DFT results

La7Rh5In6Ge3 (space group P-6) by r2SCAN → plasma frequency 1.65 eV, rms Fermi velocity 1.83 ×10⁵ m/s, resistivity times mean free path 35.9 ×10⁻¹⁶ Ω m², lowest plasma frequency 1.24 eV, highest plasma frequency 2.25 eV, resistivity times mean free path along best axis 18.8 ×10⁻¹⁶ Ω m²
Ce-Ni-Al compound CeNi2Al3 (space group P6/mmm) by r2SCAN → plasma frequency 3.36 eV, rms Fermi velocity 3.35 ×10⁵ m/s, resistivity times mean free path 16.7 ×10⁻¹⁶ Ω m², lowest plasma frequency 3.14 eV, highest plasma frequency 3.75 eV, resistivity times mean free path along best axis 16.2 ×10⁻¹⁶ Ω m²
Mg-Hf-Pt compound MgHfPt (space group P4/nmm) by r2SCAN → plasma frequency 4.42 eV, rms Fermi velocity 4.91 ×10⁵ m/s, resistivity times mean free path 13.3 ×10⁻¹⁶ Ω m², lowest plasma frequency 3.31 eV, highest plasma frequency 4.88 eV, resistivity times mean free path along best axis 11.0 ×10⁻¹⁶ Ω m²
bcc dysprosium by r2SCAN → plasma frequency 4.76 eV, rms Fermi velocity 3.57 ×10⁵ m/s, resistivity times mean free path 8.36 ×10⁻¹⁶ Ω m²